DFT (r2SCAN) run on TaNbMo2Al12 (Pmmm), W substituting for Mo, 1 in 4 finished: substitution energy = 0.45 eV
DFT (r2SCAN) run on fcc Ca (Fm-3m), (110) surface, 9.8 Å film finished: surface energy γ = 0.58 J/m^2
DFT-PBE run on 2H-WTe₂ (P6₃/mmc), 2D form, layer number N = 1 finished: CBM depth below vacuum = 3.67 eV
DFT-PBE run on ScSb₃Se₂Te₄, 2D form (remark: doubtful) finished: ionization potential = 4.83 eV
revPBE run on monoclinic IrPtGeSi (P2₁/m), (010) face, 5.4 Å slab (remark: doubtful: it includes the strain energy of another functional's geometry) finished: surface energy γ = 1.62 J/m^2
DFT (LDA) run on rhombohedral W₄Se₇S (R3m), 2D form, layer number N = 1 (remark: doubtful) finished: ionization potential = 5.52 eV
hybrid DFT (HSE06) run on monoclinic Hf₃ZrS₄Se₄ (Pm), 2D form, layer number N = 1 finished: calculated direct gap E_g,dir = 1.465 eV
DFT-PBE run on hexagonal CsNiCl₃ (P6₃/mmc), Cu_Ni center, 12.5% Cu substitution finished: total spin magnetic moment of the cell = 15 Bohr magnetons, largest local magnetic moment (spin contribution) = 1.464 Bohr magnetons